First-principles data

PBEsol+D3 gives K2TeI4 (I4/mmm) a single-crystal elastic constant C44 of 3.73 GPa, a Poisson's ratio (Voigt–Reuss–Hill average) of 0.284, a speed of sound (longitudinal, polycrystalline) of 2.178 km/s, a transverse sound velocity v_t of the polycrystalline aggregate of 1.196 km/s and a θ_D from elastic constants of 114.5 K. r2SCAN+D3(BJ) gives Se_Pt× (site 2 of 3) in ordered PtSe1.6Te0.4 (P-3m1) (45 atoms per supercell) an average DOS within approximately ±0.4 eV of the Fermi level of 0.271 states/eV per atom. PET-MAD-S 1.6+D3(BJ) (machine-learned potential) predicts that a neutral S-on-Pt antisite (next to 3 S and 3 Se) in SnPt3S4Se4 (Cm) (36-atom cell, from the pure elements) has a formation energy E_f of 2.63 eV. optPBE-vdW gives a neutral Cu-on-Ga antisite in MnCu2Ga (P4/mmm) (32-atom cell, from the pure elements) (remark: doubtful: it includes the strain energy of another functional's geometry) a formation energy E_f of 0.78 eV. vdW-DF2 predicts that Vac_O× (site 3 of 3) in BaCoS2O8 (C2/m) (36-atom simulation cell, with respect to the elemental phases) (remark: doubtful: it includes the strain energy of another functional's geometry) has a formation energy E_f of 2.51 eV. HISS gives BaAl2Ga2O7 (P63/m) an effective mass of electrons of 0.42 m_0. BEEF-vdW predicts that CaRu2BSi2 (P4/mmm) has an average DOS within approximately ±0.4 eV of the Fermi level of 0.340 states/eV per atom. DFT-LDA predicts that a nanosheet of Hf2ZrSnS8 (C2/m) (1-layer-thick film) (remark: doubtful: it includes the strain energy of another functional's geometry) has a formation energy per atom of -1.40 eV/atom. DFT (PBEsol) predicts that Sn_As in K2CaMgAs2 (P-4m2) (1-in-8 replacement) has a total spin magnetic moment of the cell of 1 μB and a max. atomic spin moment m_s of 0.335 μB. DFT (PBEsol) predicts that Mn4Rh4Co3IrSi4 (P-43m) has a net magnetization of 1.24 μB/atom. EV93 predicts that the (110) surface of ZnHfN2 (I-42d) (8.3 Å film) has a VBM depth below vacuum of 3.41 eV. DFT (r2SCAN) predicts that the (10-11) surface plane of HfCu2 (P6/mmm) (slab thickness = 6.7 Å) has an avg. NN distance r_NN of 2.508 Å, a vertical distance between the film's topmost and bottommost nuclei of 4.948 Å and a minimum interatomic distance of 2.409 Å.